Simulation summary

Be2AsN3 (Cmc21), on the lattice of Be2PN3 by HSE06 => calculated direct band gap 5.526 eV
ordered Li0.5Na0.5AlSe2 (I-42m), on the lattice of LiAgAl2Se4 by HSE06 => calculated direct band gap 3.140 eV
KRhGeS4 (Imma) by r²SCAN => calculated direct band gap 0.656 eV
ZnGa2GeO6 (R3) by WC => calculated direct band gap 2.377 eV
MgLa2SiO6 (R-3) by PBEsol0 => calculated direct band gap 6.449 eV
CaZrO3 (calcium zirconate) (Amm2) by HSE06 => calculated direct band gap 5.623 eV, median of the optical transition energies 10.22 eV
ordered SnSe0.5Te0.5 (Cm) by LDA (VWN) => calculated direct band gap 0.672 eV
InAl4AsSb4 (Imm2), on the lattice of GaAl4AsSb4 by GW (G0W0 from r2SCAN) => calculated direct band gap 2.031 eV
Ba2LaTaO6 (R-3), +0.75% uniaxial strain along [1-100] by r²SCAN => calculated direct band gap 4.214 eV
Ge6H16O4P2 (P-1) by vdW-DF-cx => calculated direct band gap 3.187 eV
Si6H12N3OP (R3m) by r2SCAN+D3(BJ) => calculated direct band gap 2.886 eV
C6H16Al2Cl4N2 (P-1), at 1.5 GPa by r2SCAN+D3(BJ) => calculated direct band gap 6.362 eV
chalcopyrite-type CuPN2 by PBEsol => calculated direct band gap 1.996 eV
Al5InSb2As4 (P3m1) by PBEsol => calculated direct band gap 0.460 eV
In2ZrSe3 (P21/m), +1.2% biaxial strain in the (010) plane by HSE06 => calculated direct band gap 0.402 eV
SrLu2HfO6 (R-3), -1% biaxial strain in the (0001) plane by HSE06 => calculated direct band gap 5.928 eV, directional harmonic mean hole mass ⟨1/mh*⟩⁻¹ 3.095 m_e, strain energy 3.143 meV per atom, average in-plane stress (tensile positive) -3.330 GPa
hexagonal sodium carbonate by evGW@r2SCAN => calculated direct band gap 7.252 eV
SnClI (Pnma) by HSE06 => calculated direct band gap 3.171 eV
MgSn3O4 (I4mm), +2.4% shear strain between [110] and [001] by r2SCAN+rVV10 => calculated direct band gap 1.864 eV
Ga2S2Te (I41md), +0.5% uniaxial strain along [100] by LAK => calculated direct band gap 2.852 eV
CdSe (cadmium selenide) (Fm-3m), +0.75% uniaxial strain along [001] by HSE06 (remark: doubtful) => calculated direct band gap 1.737 eV; vs experiment: unstrained CdSe (α, P63mc): band gap = 1.74 eV (298 K)
HgTe (P3221) by PBE0@PBE => calculated direct band gap 1.866 eV; vs experiment: HgTe (zincblende, F-43m): band gap = 0.0 eV (298 K, zero-gap, direct)
C7H5Br2NO2 (P-1) by r2SCAN+D3(BJ) => calculated direct band gap 2.959 eV
Cs2HAuI6 (I4/mmm) by MS-PBEl => calculated direct band gap 1.298 eV